First-principles data

## monoclinic (P21/c) HfO2 with Tm on 12.5% of the cation sites and compensating vacancies on 3.12% of the O sites, stress-free, one quasi-random Hf28Tm4O62 cell
r2SCAN+rVV10 results
remark: not checked against measurements
shortest edge of the pseudocubic cell: 5.136 Å
middle edge of the pseudocubic cell: 5.191 Å
longest edge of the pseudocubic cell: 5.293 Å

## H$_{2}$O$_{2}$/a-SiO$_{2}$ with 4.1 surface Si-CH$_{3}$ groups per nm², molecular adsorption, coverage 0.69 nm⁻²
r2SCAN+rVV10 results
remark: not checked against measurements; one small patch, and a learned potential made the glass; at best metastable, as a reacted form is lower in r2SCAN+rVV10
adsorption energy (negative if bound): -0.57 eV

## Sc:Hf$_{0.5}$Zr$_{0.5}$O$_{2}$ in the antipolar Pbca phase, 6.25 cation% Sc, with compensating V_O on 1.56% of O sites, in-plane cell vectors of the polar phase's (111) plane scaled by +1% biaxial strain, own orientation of lowest energy, one special quasi-random Hf$_{15}$Zr$_{15}$Sc$_{2}$O$_{63}$ cell
HSE06 on r2SCAN+rVV10 geometries results
remark: not checked against measurements
highest filled level relative to the polar Pca21 film's (aligned at the anions): -0.09 eV
lowest empty level relative to the polar Pca21 film's (aligned at the anions): 0.04 eV

## tetragonal HfO$_{2}$ (P42/nmc) whose cation sites are 3.12% Y and 3.12% Sc and whose O sites are 1.56% vacant for charge compensation, cell and ions relaxed to zero stress, single Hf$_{30}$YScO$_{63}$ SQS cell
r²SCAN results
remark: not checked against measurements; the tetragonal cell is distorted, and is tetragonal only on average
shortest edge of the pseudocubic cell: 5.071 Å
middle edge of the pseudocubic cell: 5.100 Å
longest edge of the pseudocubic cell: 5.194 Å